First-principles data

A (111)-oriented surface of L12 UIr3 (9.2 Å slab) was studied in HSEsol, where its WF equals 4.31 eV. Within MEAM (force field), MnFeCo5 in P2/m is found to have an atomic volume of 11.3 Å^3/atom. A (110)-oriented surface of Ba2IrO6 in Fm-3m (8.6 Å slab) was studied in DFT-PBEsol, where its density of states within about 0.2 eV of the Fermi energy equals 0.714 states/eV per atom. W2PdPt5 in C222 was studied in MACE-MPA-0 (machine-learned potential), where its transverse wave speed cT in a polycrystalline solid equals 2.393 km s⁻¹ and its elastic-constant Debye temperature TD equals 320.8 K. A (11-20)-oriented surface of Ba4Rh2AuZn in P-6m2 (9.0 Å slab) was studied in DFT-r2SCAN, where its density of states within about 0.2 eV of the Fermi energy equals 0.630 states/eV per atom. Within DFT-PBEsol, a (010)-oriented surface of anticotunnite magnesium silicide (4.2 Å slab) is found to have an ionisation energy of 3.56 eV. Within DFT-PBEsol, the (10-10) surface of Ta2C in P-31m (17.1 Å film) is found to have a density of states within about 0.2 eV of the Fermi energy of 0.498 states/eV per atom. The Zn_In defect (site 4 of 6) in In6AlP7 in R3m (5.56% Zn-doped) was studied in r²SCAN+D4, where its calculated widest band gap in the vicinity of the Fermi level equals 1.219 eV and its calculated occupied-unoccupied gap equals 0.000 eV. The neutral W_Se defect (site 2 of 3) in WSn3S5Se3 in Cm (simulation box of 24 atoms) was studied in DFT-r2SCAN, where its density of states within about 0.4 eV of the Fermi energy equals 0.457 states/eV per atom. A (11-20)-oriented surface of Ba2AuCu in R3m (9.1 Å slab) was studied in DFT-HSE06, where its density of states within about 0.2 eV of the Fermi energy equals 0.477 states/eV per atom. Within DFT-HSE06, the Ir_Co defect in Y2Ru3CoSi4 in P-4m2 (1 in every 4 substituted) is found to have a substitutional energy of -1.84 eV. The (100) surface of Mg2Sn2GeO8 in C2/m (10.0 Å film) was studied in DFT-HSE06, where its mean nearest-neighbour (NN) spacing equals 1.910 Å, its film thickness (nucleus to nucleus) equals 8.492 Å and its closest atom–atom distance equals 1.821 Å. A (001)-oriented surface of Zr6N2O in Pnnm (19.5 Å slab) was studied in HISS (remark: doubtful: it includes the strain energy of another functional's geometry), where its surface energy γ equals 2.34 J m-2. Within DFT-PBEsol, the Sc_Y defect in La5Y3Sb8 in R-3m (1 in every 6 substituted) is found to have a substitutional energy of 0.68 eV. Within HISS, the (110) surface of Fe4Pt in I4/m (13.8 Å film) (remark: doubtful) is found to have a WF of 3.45 eV. Within r²SCAN+SOC, the Pb_Ge defect (site 1 of 2) in Ba4Ge2O in P21/m (1 in every 8 substituted) (remark: doubtful: it includes the strain energy of another functional's geometry) is found to have a substitutional energy of -0.27 eV. Within HSE12s, a (100)-oriented surface of gadolinium aluminate perovskite (10.6 Å slab) is found to have a magnetization M of 1.40 μB per atom. Within MACE-MPA-0 (machine-learned potential), the neutral Va_Te defect (3-fold site) in BiTeO4 in Cc (24-atom supercell, elemental reference states) is found to have an E_f of 5.68 eV. InGa2As2Sb in I-4m2 was studied in HSE12, where its me* equals 0.04 m_0. Within DFT-HSE06, a (10-10)-oriented surface of ScAgSn in P63mc (15.8 Å slab) is found to have a WF of 4.54 eV. Within r²SCAN+rVV10, GeBi2Se4 in R-3m is found to have a formation energy per atom of -0.35 eV atom⁻¹. Within vdW-DF2, LaYAgCu in P4mm is found to have a density of states within about 0.4 eV of the Fermi energy of 0.978 states/eV per atom. Within DFT-r2SCAN, the neutral Va_Ge defect in AgGeAsO5 in C2/c (32-atom supercell, elemental reference states) is found to have an E_f of 8.02 eV. Within DFT-PBEsol, the neutral Ar_i defect in CaMnF6 in P312 (simulation box of 24 atoms) is found to have a cell spin magnetic moment of 9 μ_B and a maximum site-projected spin moment of 2.465 μ_B. Within mBEEF, Cr4FeAl6 in Immm (remark: not the ground state) is found to have a magnetization M of 1.21 μB per atom. A (111)-oriented surface of Ni3Sb in Pm-3m (6.4 Å slab) was studied in DFT-r2SCAN, where its surface energy γ equals 1.24 J m-2. The (10-10) surface of Au5CuSn6 in P-31m (6.4 Å film) was studied in optPBE-vdW, where its WF equals 4.57 eV. Within MACE-MPA-0 (machine-learned potential), La3YSc2O6 in C2/m is found to have a Hill-averaged shear modulus GH of 42.70 GPa, a Hill-averaged Young's modulus of 111.3 GPa, a highest Γ-point phonon frequency of the simulation cell of 556.2 1/cm, a mixing energy relative to LaYO2 and LaScO2 in the R-3m structure of 17.85 meV atom⁻¹, a Hill-averaged Poisson ratio of 0.304 and a polycrystalline longitudinal sound velocity of 5.666 km s⁻¹. AuCu5Sn6 in P-3m1 was studied in optB88-vdW, where its density of states within about 0.4 eV of the Fermi energy equals 0.365 states/eV per atom. Within HISS, Fe6In2B in P-62m is found to have a density of states within about 0.4 eV of the Fermi energy of 0.216 states/eV per atom, a spin polarisation in the vicinity of the Fermi level of -6.27 % and a maximum site-projected spin moment of 3.009 μ_B. Within HSEsol, a (11-20)-oriented surface of Au2In2SnBi in R3m (9.3 Å slab) is found to have a calculated E_gap of 0.00 eV. Within DFT-PBEsol, In substituting for Au (site 1 of 2) in AuCuSn2 in P-1 (1 in 6) is found to have a substitutional energy of 0.88 eV.